MnZnO2 (Pm) (keeping the CoZnO2 lattice) was studied in DFT-PBE, where its magnetic moment equals 0.0 μB/atom.
Within HSE06@PBE, Na4RuIrO6 (C2) (uniaxial ε_[100] = +1.5%, ε⊥ = 0) is found to have a magnetic moment of 0.2 μB/atom.
Rh3Co3Al2 (P-6m2) was studied in DFT-PBEsol (remark: doubtful), where its magnetic moment equals 0.7 μB/atom.
ScBiFe2O6 (R3) was studied in DFT-PBEsol, where its magnetic moment equals 0.0 μB/atom.
V2FeNi3Ga2 (Pn-3m) was studied in DFT-PBE, where its magnetic moment equals 0.0 μB/atom.
Cr2O2Se (I41md) (pressure: 4.5 GPa) was studied in DFT (LDA), where its magnetic moment equals 1.0 μB/atom.
FeVO4 (Immm) was studied in vdW-DF-C09, where its magnetic moment equals 0.0 μB/atom.
Within DFT-PBE, Mg2CdFeO4 (P4/mmm) (pressure: 5 GPa) is found to have a magnetic moment of 0.4 μB/atom.
Within DFT-PBE, Cr3MnSi4 (R3) ((0001) biaxial strain, ε = -1.6%) (remark: doubtful) is found to have a magnetic moment of 0.2 μB/atom.
Within DFT-PBEsol, Mn3Sn (P63/mmc) is found to have a magnetic moment of 1.3 μB/atom.
Within DFT-PBEsol, Mn2FeNi (P4mm) (uniaxial ε_[100] = +4.5%, ε⊥ = 0) (remark: doubtful) is found to have a magnetic moment of 0.6 μB/atom.
Within DFT-PBEsol, Ba2FeMoSe6 (I4/m) (pressure: 1.5 GPa) (remark: doubtful) is found to have a magnetic moment of 0.2 μB/atom.